B2GP-PLYP-D3(BJ)//ωB97X-D3(BJ) run on gaseous MoCl(PMe3), name: chloro(trimethylphosphine)molybdenum (remark: not checked against measurements) finished: vertical IP = 7.18 eV, IP_ad = 6.40 eV
ωB97M-V//ωB97X-D3(BJ) run on gaseous SbH2(iPr), name: dihydrido(isopropyl)antimony (remark: not checked against measurements) finished: vertical IP = 8.81 eV, IP_ad = 8.34 eV
ωB97M-V//ωB97X-D3(BJ) run on gaseous BH(OH2), name: aquahydridoboron (remark: not checked against measurements; a structure keeps a stray imaginary mode; the neutral has a lower form) finished: vertical IP = 7.20 eV, IP_ad = 6.69 eV
ωB97M-V//ωB97X-D3(BJ) run on gaseous Hf(vinyl)Cl3, name: trichloro(vinyl)hafnium (remark: not checked against measurements) finished: vertical IP = 10.50 eV, IP_ad = 9.44 eV, vertical first electron affinity = 0.59 eV, EA_adiab = 0.93 eV, vertical detachment energy of the anion = 1.78 eV
PBE0-D3(BJ)//ωB97X-D3(BJ) run on gaseous SiF2I2, name: difluorodiiodosilane finished: vertical IP = 9.76 eV, IP_ad = 9.66 eV
r2SCAN-D4//ωB97X-D3(BJ) run on gaseous Mo(NtBu)(NMe2)2, name: (tert-butylimido)bis(dimethylamido)molybdenum (remark: not checked against measurements; a ground state's spin is unsure) finished: vertical IP = 5.26 eV, IP_ad = 5.29 eV, EA_adiab = 0.61 eV
PBE0-D3(BJ)//ωB97X-D3(BJ) run on gaseous WHF, name: fluorohydridotungsten (remark: not checked against measurements) finished: vertical IP = 8.58 eV, IP_ad = 8.35 eV, vertical first electron affinity = 0.94 eV
PBE0-D3(BJ)//ωB97X-D3(BJ) run on gaseous BCl2(NSi2H6), name: dichloro(disilylamino)borane finished: vertical IP = 10.17 eV